Calculated properties

We ran r2SCANh on Ag11Hg6Ge6SbS24 [P1, No. 1] and found that its net magnetic moment μ is 0.0 μB per atom. We ran r2SCAN+rVV10 on BiAs3O6 [P-3, No. 147] and found that its net magnetic moment μ is 0.0 μB per atom. When In2Te5(I) [Cc] is calculated with r2SCAN+rVV10, the net magnetic moment μ is 0.0 μB per atom. When PbGaF7 [C2/m] is calculated with r2SCAN+rVV10, the net magnetic moment μ is 0.0 μB per atom.